DFT results

DFT (PBEsol) gives a neutral F_{i} center in cubic F6 Fr2 Ni1 (Fm-3m) (36-atom cell) (remark: doubtful: the moment doesn't fit the electron count, so bands are partly filled on this k-mesh) a total magnetic moment per cell of 0.721 μ_B and a maximum local spin moment of 0.552 μ_B.
r²SCAN+SOC gives hexagonal Al1 Te2 Y6 (P-62m) an electronic DOS in a window of about ±0.2 eV centered on the Fermi energy of 1.386 states/eV per atom.